Computed values

Compound; System; Method; Remark; Infrared intensity I⊥ (per cell, field perpendicular to the surface plane) [km/mol]
(101) surface of α-cristobalite SiO2 with 4.9 Q³ silanols/nm²; "band of the O-H stretch of hydrogen-bonded OH bonded to Si (the highest in wavenumber of 4 such; one mode per cell) at the reacting site before the step Si-O-H* + HfCl4 → Si-O-HfCl3* + HCl (earlier: SiCl4 binds at O-H and loses Cl as HCl, then H2O replaces the grafted group's Cl with OH, releasing HCl (three times)), in-plane cell area of 1.6 nm²"; DFT-PBEsol; not checked against measurements; 270